First-principles data

At the RPBE level, V$_{\mathrm{W}}$-mediated In$_{\mathrm{W}}$ diffusion in alpha-wolfram (path: the lowest for long-range travel) (remark: the same calculation in PBEsol missed its lab check) shows a lowest principal value of the saddle's elastic dipole less the ground state's orientation average (positive if it expands the crystal) of -3.0 eV, a middle principal value of the saddle's elastic dipole less the ground state's orientation average (positive if it expands the crystal) of 1.8 eV and a highest principal value of the saddle's elastic dipole less the ground state's orientation average (positive if it expands the crystal) of 6.4 eV.

According to r2SCAN+rVV10, an inhibitor layer of butylsilane (bound by SiH3(nBu) + H* → SiC4H11* + H2) on OH-terminated amorphous Al$_{2}$O$_{3}$ (7.2 OH nm⁻²) (1.11 nm² of surface per supercell) (remark: this method missed its lab check on layers' densities and losses; one patch of a glass that a learned potential made; sensitive to the site; the slab has a lower form) has a saturation coverage (until sites run out or further molecules gain over 0.5 eV less than the first) of 2.7 molecules per nm².

At the PBEsol + non-self-consistent spin-orbit coupling on rescaled r2SCAN geometries level, a freestanding 1.08 nm thick membrane with (010) surface orientation, made of PtSi (platinum monosilicide) [Pnma] (6-atomic-layer-thick film) shows a density of states at the Fermi level of 0.356 states/(eV atom).

At the DFT-r2SCAN level, O interstitial migration in Ta$_{2}$N (tantalum heminitride) [P$\bar{3}$1m] (highest-energy transition state of (001) in-plane migration, O neighboring 4 Ta) shows a shortest O-Ta distance of 1.98 Å, a distance of O from the nearest ideal Ta site of 1.55 Å and a length of O's hop of 1.80 Å.

According to DFT-r2SCAN, B substituting for Ga in zincblende gallium monophosphide (neutral charge state) has a displacement of B from the lattice site of 0.00 Å.

According to DFT-r2SCAN, F migration by the interstitial mechanism in RuSi [Pm-3m] (at the highest saddle for diffusion in three dimensions, F next to 1 Si and 2 Ru) has a Bader charge of F of -0.93 e and a Bader volume of F of 7.5 Å³.

According to r2SCAN-D4/SMD//B3LYP-D4 with no outer waters and a literature proton hydration energy, the aqueous half-reaction [Fe(C3H2O4)(H2O)4]⁺ + e⁻ ⇌ [Fe(C3H2O4)(H2O)4] (ligand, in any protonation state: malonate) (remark: the same calculation in ωB97M-V/SMD missed its lab check; the method's mean absolute error on like measurements is 0.26 V) has a standard reduction potential vs SHE of 0.22 V.

According to CCSD(T)//ωB97X-D3(BJ), the gas-phase dissociative ionization e⁻ + SiH3(OEt) → SiH3 + OEt⁺ (rearranged) + 2 e⁻ (remark: not checked against measurements) has a thermochemical threshold energy at 0 K of 11.05 eV.

At the a collision-limit estimate on ωB97M(2)//PBE0-D3(BJ) level, the gas-phase reaction NbCl → Nb + Cl (remark: not checked against measurements; spin-orbit coupling is treated only roughly) shows a log10 of an upper bound on the high-pressure rate constant in s⁻¹ (200 °C) of -33.8, a log10 of an upper bound on the high-pressure rate constant in s⁻¹ (300 °C) of -25.3 and a log10 of an upper bound on the high-pressure rate constant in s⁻¹ (400 °C) of -19.3.

At the optB88-vdW//rev-vdW-DF2 level, H* + NbI$_{2}$* → HI* + NbI* on Si-terminated NbSi$_{2}$(10$\bar{1}$2) (remark: the same calculation in rev-vdW-DF2 missed its lab check; the surface itself rearranges; a lower path, on which other bonds change too, may exist) shows an activation barrier from the separately adsorbed reactants of 2.36 eV.

At the DFT-PBEsol level, the band of the Si-H stretch of SiH bonded to three Si (one mode per cell) at the reacting site before the step H* + Cl* → HCl(g) (at neighbouring atoms of two dimers in one row (Si-H and Ge-Cl)) on otherwise adsorbate-free Si(001)(2×1) (computational cell 2.4 nm² in area) shows a harmonic wavenumber of 2107 cm-1.

According to transition-state theory on rev-vdW-DF2//r2SCAN+rVV10, dicarbonyl(methylcyclopentadienyl)(nitrosyl)molybdenum adsorbed on clean (111) facet of Cu (0.88 nm² periodic slab, gas held at 10 Pa) (remark: this method missed its lab check on desorption) has a log10 of the equilibrium fractional coverage by the intact molecule, ignoring reactions (250 °C) of -7.6.

At the optB88-vdW//rev-vdW-DF2 level, MoCl adsorbed on Mo(110) with an N precoverage of 7.1 nm⁻² (slab area 1.12 × 10⁻¹⁴ cm² per cell) (remark: the same calculation in rev-vdW-DF2 missed its lab check on clean surfaces) shows a formation energy (against Mo(s), HCl(g) and H2(g)) of -1.08 eV and a change in adsorption energy from the clean surface (positive if weaker) of -0.22 eV.

According to ωB97M-V//ωB97X-D3(BJ), the gas-phase dissociation WCl5(NEtMe)⁺ → WCl5 + NEtMe⁺ (rearranged) (remark: not checked against measurements; the ion is at best metastable) has a dissociation energy at 0 K of -1.55 eV.

At the DFT (LDA) level, rutile-structured TiO$_{2}$ with Sb-for-Ti and N-for-O substitutions (2 and 2, respectively, per 8-f.u. supercell) (most stable arrangement identified, unstressed, Imm2 (No. 44), ideal rutile frame with a ≤ b) (remark: the same calculation in r2SCAN+rVV10 missed its lab check; functionals disagree on whether it's polar; the cell is polar, so this may be a frozen ferroelectric's response; undoped rutile TiO2 comes out much too soft) shows a soft-mode frequency along a of 49 cm-1, a soft-mode frequency along b of 49 cm-1, a soft-mode frequency along c of 142 cm-1, a soft-mode share of the ionic permittivity along a of 0.40, a soft-mode share of the ionic permittivity along b of 0.40 and a soft-mode share of the ionic permittivity along c of 0.10.

According to rev-vdW-DF2//r2SCAN+rVV10, the etch step CHF3(g) → CHF2 (on 1 Rh) + F (on 1 Rh) (CHF3 breaking its C-F bond) on (111)-oriented rhodium with a clean surface (periodic surface cell, 0.99 nm² in area) (remark: not checked against measurements; a lower path may exist; its electronic state is in doubt; r2SCAN+rVV10's magnetism here may be an artefact) has an activation barrier (from the adsorbed state) of 1.87 eV, a transition-state energy (relative to the separated reactants) of 1.71 eV, a reverse barrier of 1.82 eV and an overall barrier (largest rise from any state to a later one) of 1.87 eV.

At the HSE06 on r2SCAN geometries level, an O atom (bonded to 3 In and 1 Zn; 2.84 Å from the defect) at an O vacancy (charge 0; the missing O was bonded to 4 In; nearest metals In at 1.7 Å, In at 1.9 Å, In at 2.4 Å, In at 2.7 Å and In at 3.6 Å) in amorphous In-Ga-Zn oxide (In:Ga:Zn = 2:1:1) (remark: such values missed their lab check; a learned potential made the glass) shows a quadrupole coupling C_Q of ¹⁷O of 3.09 MHz.

At the RPBE//rev-vdW-DF2 level, the reaction SiI* → I* + Si* on Si-terminated hexagonal MoSi2(10-11) (remark: the barrier may be too low, as DFT didn't follow the whole path) shows an activation barrier from the adsorbed reactant of 0.47 eV.

At the HSE06 on r2SCAN geometries level, an O atom (bonded to 1 In and 2 Ga at 1.84 to 2.41 Å) in amorphous indium gallium zinc oxide with an atomic ratio of In:Ga:Zn = 2:3:1 (pristine, quenched model 2) (remark: such values missed their lab check; a learned potential made the glass) shows a quadrupole coupling C_Q of ¹⁷O of 4.23 MHz.

According to r2SCAN+rVV10, a free-standing (010) film of 6 cation layers cut from monoclinic (P21/c) HfO2 (with 1 NH3 taken up on each face per 26 Å² cell) (remark: not checked against measurements) has a surface energy (mean of both faces, relative to the crystal and free NH3 at 0 K) of 1.20 J/m², an energy relative to the bulk monoclinic (P21/c) phase and free NH3 at 0 K of 328.3 meV per cation and an energy change from the bare film (per NH3 taken up, negative if favorable) of -0.984 eV.

At the DFT-r2SCAN level, an In atom (with a share of the trapped electrons; neighbours O at 2.09, 2.14, 2.14 and 2.47 Å; nearest metal In at 3.04 Å; 4.18 Å from the defect) at interstitial H (charge -1; as a hydroxyl; nearest metals In at 2.3 Å, In at 2.6 Å, In at 2.7 Å, In at 2.8 Å and In at 3.0 Å) in glassy In$_{2}$O$_{3}$ (remark: not checked against measurements; a learned potential made the glass; it may ionize in a larger cell; metals trap two of the electrons, and in HSE06 such forms are almost never as stable as charge +1; includes a lasting rearrangement of the glass; without the cell's charged background, about 0.2 eV higher per unit of positive charge; with the core hole its sign may differ) shows an initial-state In 1s binding-energy shift (relative to its element's mean in the defect-free film) of 0.27 eV and an initial-state In 1s binding-energy shift (relative to the same atom without the defect) of 0.21 eV.

At the LAK on r2SCAN geometries level, an O atom (of a hydroxyl; neighbours Zn at 1.91 Å (which has 4 O), Ga at 2.13 Å (5 O), In at 2.31 Å (6 O); H at 0.979 Å; 0.98 Å from the defect) at interstitial H (charge +1; as a hydroxyl; nearest metals Zn at 2.2 Å, In at 2.5 Å, In at 2.6 Å, Ga at 2.6 Å and In at 2.7 Å) in glassy InGaZnO$_{4}$ (remark: such values missed their lab check; a learned potential made the glass) shows a quadrupole coupling C_Q of ¹⁷O of -6.14 MHz and a field-gradient asymmetry η of 0.59.

According to DFT-HSE06, B on F's site in rutile MgF2 [P42/mnm] (remark: this charge state isn't settled) has a distance from the B atom to its nearest neighbour, Mg (charge -2) of 2.21 Å and a displacement of the B atom from the lattice site (charge -2) of 1.26 Å.

At the r2SCAN+rVV10 level, a freestanding ZrO$_{2}$ membrane with (111) faces and 5 cation layers, derived from the monoclinic P21/c polymorph (2 O replaced by NH on each surface per 49 Å² cell) (remark: not checked against measurements; sensitive to the arrangement of H; the k-mesh can miss a band edge) shows an electron affinity (from the bulk band edge, mean of both faces) of 2.14 eV.

According to r2SCAN+rVV10, a parallel InSe homobilayer undergoing a sliding-induced stacking transition from AbbA BccB to AbbA CaaC (out-of-plane pressure of 2 GPa, stacking labeled bottom to top, anions in uppercase) (remark: not checked against measurements) has an energy of a shear domain wall (Frenkel-Kontorova model) of 0.955 eV/nm, an energy of a tensile domain wall (Frenkel-Kontorova model) of 1.606 eV/nm and a width of a tensile domain wall (Frenkel-Kontorova model) of 4.09 nm.

At the LAK + Landauer transport level, an interstitial hydrogen impurity at the (113) twin interface in C54 TiSi$_{2}$ (1.4 at./nm² of solute, a < b < c) (remark: the same calculation in r2SCAN missed its lab check on pure metals' clean boundaries; may not be converged) shows a specific resistance added to the clean boundary's of 0.070 fΩ m², a specific resistance of 1.73 fΩ m², a mean electron reflection probability of 51.1 % and a Landauer conductance per area of 0.2957 ×10¹⁵ S/m².

According to rev-vdW-DF2, CH$_{3}$NC(CH$_{3}$)NCH$_{2}$ adsorbed on NiSi(111) exposing both Ni and Si atoms (remark: this method missed its lab check) has an adsorption energy (negative if bound) of -3.27 eV and a formation energy (against CH4(g), NH3(g) and H2(g)) of 2.87 eV.

According to r2SCAN+rVV10, one Xe atom in amorphous SiO$_{2}$ (OH/Si = 1/6, modeled as Si$_{36}$O$_{75}$H$_{6}$) (most stable site in a single supercell, center 3.24 Å from the nearest unperturbed host atom, shortest guest–host distance d(Xe–O) = 3.29 Å) (remark: not checked against measurements; the glass is a bond-switching model) has a solution energy (from the free gas, negative if bound) of -0.29 eV and a zero-point correction to the solution energy of 0.01 eV.

At the r2SCAN+rVV10 level, an anatase cell of 16 TiO$_{2}$ units in which aluminum replaces 2 of the titanium atoms and 1 oxygen atom is missing (lowest-energy arrangement identified, zero stress, space group P2/m) (remark: not checked against measurements) shows a shortest lattice constant of 3.720 Å, a middle lattice constant of 3.811 Å, a longest lattice constant of 9.612 Å, a volume per formula unit of 34.07 Å³ and a largest displacement from an ideal site of 1.21 Å.

According to transition-state theory on HSE06-D3(BJ)//r2SCAN+rVV10, the reaction N-H* + HfCp(NMe2)3 → N-Hf(C5H5)(NMe2)2* + HNMe2 (HfCp(NMe2)3 = (cyclopentadienyl)tris(dimethylamido)hafnium) at a full inhibitor layer of acetylacetone (enol) (bound by Hacac + NH2* → C5H7O2* + NH3; 3.4 per nm²) on amorphous Si3N4 with 4.3 NH2 and 4.3 NH per nm² (1.16 nm² cell, gas at 10 Pa) (remark: not checked against measurements; from a constrained structure, not a true saddle; its edge-sharing tetrahedra may be unusually reactive; one patch of a glass that a learned potential made; the slab has a lower form; with estimated vibrations) has a log10 of the rate constant of the reaction from the adsorbed state in s⁻¹ (250 °C) of -65.5.

At the DFT (LDA) level, Er-substituted wurtzite AlN (25% cation-site substitution) (cell and ions relaxed to zero stress, single Al$_{36}$Er$_{12}$N$_{48}$ SQS cell) (remark: the same calculation in r2SCAN+rVV10 missed its lab check) shows an optical permittivity perpendicular to c of 5.31 and an optical permittivity along c of 5.45.

At the PBE0-D3(BJ)//ωB97X-D3(BJ) level, the gas-phase dissociative electron attachment e⁻ + SiCl3(NHMe) → SiCl3 + NHMe⁻ (remark: not checked against measurements) shows a thermochemical threshold energy at 0 K of 3.95 eV.